At the LDA level, ThRhSn (P-62m) shows a density of 11.70 g/cm³, an energy above competing phases of -105 meV/atom and a states at Fermi level of 0.22 per eV per atom.